With DFT (PBEsol), we obtain for Cu3Al4Si4 in Ibam a volumetric mass density of 4.31 g cm⁻³, an energy relative to the most stable decomposition products of 118 meV per atom and a density of states at the Fermi energy of 0.31 per eV per atom.
Calculations on Sn$_{4}$O$_{3}$F$_{2}$ in R3, rhombohedral with r2SCAN+rVV10 yield a magnetic moment per atom of 0.0 μB/atom.
With r2SCAN meta-GGA, we obtain for the (010) face of IrSiP in Pmn2$_{1}$, orthorhombic a surface energy of 1.4 J m⁻².
Calculations on KAl$_{3}$SnP$_{4}$ in P3m1, trigonal with r2SCAN+rVV10 yield a mean atomic volume of 23 Å^3/atom.
Calculations on ZnGa$_{4}$Sb$_{4}$Te in P1, triclinic (start: r²SCAN, carriers: electrons) with G0W0 from r2SCAN, with spin-orbit coupling where it matters, averaged at 300 K, over all directions yield an average electron effective mass (G0W0) of 0.06 m₀.
Calculations on V$_{2}$Si$_{4}$O$_{11}$ in P1, triclinic with r2SCAN+U yield a B$_{0}$ of 68 GPa.
Calculations on Sr2Bi2ZnTi3O12 in Cmm2 with r2SCAN, at 0 K, by one route yield a spontaneous polarization of 125.5 μC cm⁻².
Calculations on the (10-10) surface of Sc2ReTc3 in P63/mmc with r2SCAN meta-GGA yield a surface energy of 2.3 J m⁻².